| Crystal | Symmetry | System | Functional | Remark | Result |
|---|---|---|---|---|---|
| Sr7AgPd8F48 (strontium silver palladium fluoride) | P-1, No. 2 | - | r²SCAN | the magnetic order is undecided | max. atomic moment 0.54 μ_B; magnetisation μ_0M 0.01 T |
| Zr-Zn compound ZrZn3 | Pm-3m, No. 221 | (221) surface | r²SCAN | - | surface energy σ 1.56 J/m^2 |